Simulation summary

r2SCAN meta-GGA predicts that cubic antiperovskite CuNi3N has a magnetization M of 0.20 μB/atom.

r2SCAN meta-GGA predicts that GaTaO4 (space group Pbcn) has a magnetization M of 0.00 μB/atom.

r2SCAN meta-GGA predicts that BeSiN2 (space group Pmc21) has a magnetization M of 0.00 μB/atom.

DFT (PBEsol) gives SnGeO3 (space group R-3) a magnetization M of 0.00 μB/atom.

r2SCAN meta-GGA predicts that Ga15Ir16Os16Ti16Ge (space group Cm) (remark: the magnetic order is undecided) has a magnetization M of 0.01 μB/atom.

r2SCAN meta-GGA gives La4Ga3IrO12 (space group P21/c) a magnetization M of 0.00 μB/atom.

r2SCAN0 predicts that SnCa7Te8F48 (space group R3m) has a magnetization M of 0.00 μB/atom.

r2SCAN meta-GGA gives nickel telluride (Ni9Te8) (space group P-6m2) a magnetization M of 0.00 μB/atom.